Calculated properties

## Au2SbAsS4 in P1, -1% biaxial strain in the (010) plane
HSE06 results
calculated Eg^dir: 2.313 eV

## PS2 in C2/m, No. 12
rVV10 results
mean atomic volume: 21.0 Å3/atom

## MgAu2Sr2O2Se2 in I4/mmm, No. 139
HSE06 results
calculated E_gap: 1.02 eV

## MoN2 (molybdenum dinitride) in P63/mmc, No. 194, uniaxial strain ∥ [11-20]: -1.2%
r2SCAN results
mean atomic volume: 9.4 Å3/atom